{"formula": "tetragonal Zn-Nb-Pt compound ZnNbPt2", "sg": "P4/mmm, tetragonal", "xc": "r2SCAN", "min. optical phonon freq. at Γ (imag. as negative) [cm-1]": 88.59}